Within r²SCAN, a Zn atom (bonded to 4 O; 2.98 Å from the defect) at an O vacancy with one H 2.2 Å away (charge -1; as H on metal; the missing O was bonded to 1 Ga and 2 Zn; the metals nearest to the vacant site are In at 1.6 Å, In at 1.8 Å, Ga at 2.5 Å, Zn at 2.6 Å and Zn at 3.2 Å) in amorphous In-Ga-Zn oxide (In:Ga:Zn = 2:1:3) (remark: not checked against measurements; a learned potential made the glass; the structure isn't a minimum in HSE06; metals trap two of the electrons, and in HSE06 such forms are almost never as stable as charge +1; includes a lasting rearrangement of the glass; without the cell's charged background, about 0.2 eV higher per unit of positive charge; with the core hole its sign may differ) is found to have a Zn 1s binding energy shift without final-state effects, relative to the Zn average in the defect-free film of -0.05 eV and a ΔEB(Zn 1s, initial state) with respect to the same site in the defect-free cell of 0.33 eV.
Within r²SCAN, a Zn atom (bonded to 4 O; 3.44 Å from the defect) at an O vacancy with one H 2.5 Å away (charge -1; as H on metal; the missing O was bonded to 2 In and 2 Zn; the metals nearest to the vacant site are In at 1.6 Å, In at 1.9 Å, In at 2.5 Å, Zn at 2.5 Å and Zn at 2.8 Å) in amorphous 5:1:6 indium-gallium-zinc oxide (remark: not checked against measurements; a learned potential made the glass; it may ionize in a larger cell; metals trap two of the electrons, and in HSE06 such forms are almost never as stable as charge +1; includes a lasting rearrangement of the glass; without the cell's charged background, about 0.2 eV higher per unit of positive charge; with the core hole its sign may differ) is found to have a Zn 1s binding energy shift without final-state effects, relative to the Zn average in the defect-free film of 0.03 eV and a ΔEB(Zn 1s, initial state) with respect to the same site in the defect-free cell of -0.02 eV.
A Zn atom (bonded to 4 O; 3.89 Å from the defect) at an O vacancy (charge +2; the missing O was bonded to 2 In and 2 Zn; nearest metals Zn at 2.1 Å, Zn at 2.2 Å, In at 2.3 Å, In at 2.8 Å and In at 3.3 Å) in a-In-Zn-O (cation ratio In:Zn = 1:1) was studied in r²SCAN (remark: not checked against measurements; a learned potential made the glass; without the cell's charged background, about 0.2 eV higher per unit of positive charge; with the core hole its sign may differ), where its Zn 1s binding energy shift without final-state effects, relative to the Zn average in the defect-free film equals 0.23 eV and its ΔEB(Zn 1s, initial state) with respect to the same site in the defect-free cell equals 0.11 eV.
A Zn atom (bonded to 3 O; to 4 O without the defect; 1.64 Å from the defect) at an O vacancy (charge 0; the missing O was bonded to 2 In and 1 Zn; nearest metals In at 1.6 Å, Zn at 1.6 Å, In at 2.1 Å, Zn at 2.9 Å and Zn at 3.2 Å) in a-In-Zn-O (cation ratio In:Zn = 1:2) was studied in r²SCAN (remark: not checked against measurements; a learned potential made the glass; with the core hole its sign may differ), where its Zn 1s binding energy shift without final-state effects, relative to the Zn average in the defect-free film equals 1.06 eV and its ΔEB(Zn 1s, initial state) with respect to the same site in the defect-free cell equals 0.94 eV.